We ran r2SCAN+rVV10 on monoclinic HfO$_2$, space group P21/c, with Ca on 3.12% and Mo on 3.12% of cation sites (stress-free, one quasi-random Hf30CaMoO64 cell) and found that its average Born effective charge of Ca is 2.55 e, its average Born effective charge of Hf is 5.16 e, its average Born effective charge of Mo is 6.33 e and its average Born effective charge of O is -2.56 e. We ran r2SCAN+rVV10 on P42/nmc tetragonal ZrO$_2$, Ca on 6.25% of cation sites, compensating O vacancies on 3.12% of O sites (clamped to the polar phase's (001) plane at +2% biaxial strain, in its own lowest orientation, one quasi-random Zr30Ca2O62 cell) (remark: the tetragonal cell is distorted, and is tetragonal only on average) and found that its average Born effective charge of Ca is 2.49 e, its average Born effective charge of Zr is 5.33 e and its average Born effective charge of O is -2.66 e.